Calculated properties

a free-standing (100) film of 12 cation layers cut from polar orthorhombic (Pca21) HfO2, polar axis c, bare by r2SCAN+rVV10 (remark: not checked against measurements) => avg. bond length (cation layer no. 1 from the surface, top/bottom avg.) 2.047 Å, avg. bond length (cation layer no. 2 from the surface, top/bottom avg.) 2.111 Å, avg. bond length (cation layer no. 3 from the surface, top/bottom avg.) 2.125 Å, avg. bond length (cation layer no. 4 from the surface, top/bottom avg.) 2.129 Å, avg. bond length (cation layer no. 5 from the surface, top/bottom avg.) 2.130 Å, avg. bond length (cation layer no. 6 from the surface, top/bottom avg.) 2.130 Å
Pca2_1 Hf0.5Zr0.5O2 (110) slab in vacuum (8 cation layers), polar axis c, Hf and Zr in alternate planes, at +3% biaxial strain, bare by r2SCAN+rVV10 (remark: not checked against measurements) => avg. bond length (cation layer no. 1 from the surface, top/bottom avg.) 2.076 Å, avg. bond length (cation layer no. 2 from the surface, top/bottom avg.) 2.149 Å, avg. bond length (cation layer no. 3 from the surface, top/bottom avg.) 2.152 Å, avg. bond length (cation layer no. 4 from the surface, top/bottom avg.) 2.158 Å
freestanding (101)-oriented tetragonal ZrO2 (P42/nmc) thin film with a thickness of 5 cation layers, indexed on a 3.6 × 3.6 × 5.2 Å cell, in-plane lattice relaxed, with areas as cut, bare by r2SCAN+rVV10 (remark: not checked against measurements) => avg. bond length (cation layer no. 1 from the surface, top/bottom avg.) 2.167 Å, avg. bond length (cation layer no. 2 from the surface, top/bottom avg.) 2.159 Å, avg. bond length (cation layer no. 3 from the surface, top/bottom avg.) 2.156 Å